{"formula": "tetragonal Ba13O12", "sg": "I4/m", "xc": "r²SCAN", "smallest principal value of ħω_p [eV]": 1.58, "second-highest principal plasma energy divided by the highest": 0.58, "solar absorption efficiency of a flat surface [%]": 82, "negative of the ratio of the real to the imaginary part of the permittivity at 1550 nm": 2.85, "reflectivity R(λ = 1550 nm) [%]": 47, "variation of reflectance R with polarisation at 1550 nm [points]": 63}
{"formula": "Ca4LaIr", "sg": "I4/m", "case": "wavelength: 633, thickness: 10", "xc": "PBEsol", "smallest principal value of ħω_p [eV]": 2.48, "second-highest principal plasma energy divided by the highest": 0.85, "reflectivity R(λ = 633 nm) [%]": 61, "negative of the ratio of the real to the imaginary part of the permittivity at 633 nm": 0.40, "CIE L*": 80, "CIELAB red–green component": 1}